At the r2SCAN+rVV10 level, a Pca2_1 ZrO2 (111) slab in vacuum (5 cation layers) (c-axis polarization, 1 HCl added to each side of the slab, in-plane cell area 46 Å²) (remark: not checked against measurements; it may have no barrier to the lower form; sensitive to the arrangement of H; only metastable; the k-mesh can miss a band edge) shows an ionisation energy (polarization's positive face) of 6.47 eV, an electron affinity (polarization's positive face) of 3.45 eV and a calculated band gap (counting any surface states) of 3.0 eV.
According to one-shot HSE06 on r2SCAN+rVV10 orbitals and geometries, a Pca2_1 Hf0.5Zr0.5O2 (111) slab in vacuum (6 cation layers) (polar axis c, Hf and Zr in alternate planes, with 1 × (OH⁻ added on the positive face and H⁺ added on the negative face), doped with 2 N for O and 1 O vacancy per 45 Å² cell, dopants in the outermost cation layer at the polarization's positive face) (remark: not checked against measurements; includes a lasting rearrangement of the host; sensitive to the arrangement of H; the k-mesh can miss a band edge) has an ionisation energy (polarization's positive face) of 6.67 eV, an ionisation energy (polarization's negative face) of 6.33 eV, an electron affinity (polarization's positive face) of 1.75 eV, an electron affinity (polarization's negative face) of 1.41 eV and a calculated band gap (counting any surface states) of 4.9 eV.
At the one-shot HSE06 on r2SCAN+rVV10 orbitals and geometries level, a free-standing (101) film of 6 cation layers cut from tetragonal (P42/nmc) Hf0.5Zr0.5O2 (indexed on a 3.6 × 3.6 × 5.2 Å cell, Hf and Zr in alternate planes, with 2 H2O taken up on each face, doped with 2 La for Hf and 1 O vacancy per 45 Å² cell, dopants in the middle layers) (remark: not checked against measurements; the doped film is only metastable; sensitive to the arrangement of H; the k-mesh can miss a band edge) shows an ionisation energy (face with the higher vacuum level before doping) of 7.62 eV, an ionisation energy (face with the lower vacuum level before doping) of 7.36 eV, an electron affinity (face with the higher vacuum level before doping) of 2.34 eV, an electron affinity (face with the lower vacuum level before doping) of 2.08 eV and a calculated band gap (counting any surface states) of 5.3 eV.
At the r2SCAN+rVV10 level, a free-standing (101) film of 6 cation layers cut from anatase (I41/amd) TiO2 (2×1 cell, bare, doped with 1 Be for Ti and 1 O vacancy per 39 Å² cell, dopants in the outermost cation layer) (remark: not checked against measurements; the k-mesh can miss a band edge) shows an ionisation energy (face near the dopants) of 7.61 eV, an ionisation energy (far face) of 7.48 eV, an electron affinity (face near the dopants) of 5.19 eV, an electron affinity (far face) of 5.05 eV and a calculated band gap (counting any surface states) of 2.4 eV.
At the r2SCAN+rVV10 level, an unsupported 6-cation-layer slab model of the rutile (P42/mnm) TiO2 (110) surface (p(2×1), clean surfaces, 1 La on Ti sites plus 1 H interstitial per 38 Å², dopants one cation layer below the surface) (remark: not checked against measurements; the k-mesh can miss a band edge) shows an ionisation energy (face near the dopants) of 8.04 eV, an ionisation energy (far face) of 7.56 eV, an electron affinity (face near the dopants) of 5.73 eV, an electron affinity (far face) of 5.26 eV and a calculated band gap (counting any surface states) of 2.3 eV.
At the r2SCAN+rVV10 level, a substrate-free film with 9 layers of cations cut parallel to (010) from a theta-phase Al2O3 crystal (C2/m) (indices based on a 11.8 × 2.9 × 5.6 Å unit cell, bare surfaces) (remark: not checked against measurements; the k-mesh can miss a band edge) shows an ionisation energy (mean of both faces) of 7.29 eV, an electron affinity (mean of both faces) of 3.59 eV and a calculated band gap (counting any surface states) of 3.7 eV.
According to r2SCAN+rVV10, an unsupported 6-cation-layer ZrO2 (001) slab cleaved from the monoclinic P21/c phase (2 × 1 lateral supercell, no passivation, Dy_Zr ×2 and V_O ×1 per 54 Å² cell, dopants in the outermost cation plane) (remark: not checked against measurements; the k-mesh can miss a band edge; 4f levels left out) has an ionisation energy (face near the dopants) of 6.68 eV, an ionisation energy (far face) of 7.80 eV, an electron affinity (face near the dopants) of 2.71 eV, an electron affinity (far face) of 3.83 eV and a calculated band gap (counting any surface states) of 4.0 eV.
At the r2SCAN+rVV10 level, a freestanding (111) membrane of 5 cation layers taken from the rhombohedral R3 polymorph of HfO2 (indexed on a 5.1 × 5.1 × 5.1 Å cell, with 2 × (O replaced by NH) on each face per 44 Å² cell, faces named by its polarization as cut) (remark: not checked against measurements; the film left that phase as it relaxed, and what it became depends on the search; sensitive to the arrangement of H; the k-mesh can miss a band edge) shows an ionisation energy (polarization's positive face) of 5.57 eV, an ionisation energy (polarization's negative face) of 5.58 eV, an electron affinity (polarization's positive face) of 1.53 eV, an electron affinity (polarization's negative face) of 1.53 eV and a calculated band gap (counting any surface states) of 4.0 eV.